Simulation summary

compound, space group, method, result
NiPdGa, Cm, r²SCAN, average Bader charge of Ni -0.06 e; average Bader charge of Pd -0.48 e; average Bader charge of Ga 0.54 e
C11H10N2O, Cc, r²SCAN+rVV10, elastic shear modulus 6.8 GPa; Young's modulus of elasticity 17.4 GPa; Poisson's ratio 0.29; crystal density 1.49 g/cm3; bulk modulus −V(∂P/∂V) 12.9 GPa; universal elastic anisotropy index 2.4